First-principles data

compound  space group  case  functional  density of states within about 0.2 eV of the Fermi level [states/eV per atom]  energy relative to the unstrained cell [meV/atom]  uniaxial stress, positive in tension [GPa]
PtCo$_2$CuRuAl$_5$  Cm, #8  uniaxial ε_[010] = +3%, ε$_⊥$ = 0  PBEsol  0.637  10.04  7.636